crystal	space group	case	functional	result
BaMgPb11	C2/m	-	r2SCAN+rVV10	modulus of rigidity (G) 9 GPa; elastic modulus 24 GPa
Hf2ZrN2	R-3m	neutral N vacancy	DFT (r2SCAN)	total magnetic moment difference (cell with one vacancy minus perfect cell) 0.00 μB
Hf2N2S	Immm	-	DFT (r2SCAN)	E_f -1.95 eV atom⁻¹
SnSi2O6	C2/c	-	DFT (r2SCAN)	E_f -2.59 eV atom⁻¹
Pd5S8	F-43m	-	DFT (r2SCAN)	compression modulus 78 GPa
Ce3S4	I-43d	(332) surface	DFT (r2SCAN)	surface energy γ 0.78 J/m²
(01-15)-oriented Li2CuGa2 surface	R-3m	-	DFT (r2SCAN)	work function 2.76 eV
HgCdTe2	P-4m2	-	r2SCAN with spin-orbit coupling	r2SCAN overall share of conduction-band-edge spins along a single axis 50 %; valley splitting at the valence band maximum (r2SCAN) 0.000 meV